- Mg2LaPt2 (I4/mmm, No. 139): PET-OMat-S (machine-learned potential) shear modulus (Hill average) 20.78 GPa, Young's modulus (Hill average) 57.55 GPa, elastic constant C11 103.8 GPa, elastic constant C12 70.03 GPa, elastic constant C13 66.89 GPa, elastic constant C33 141.2 GPa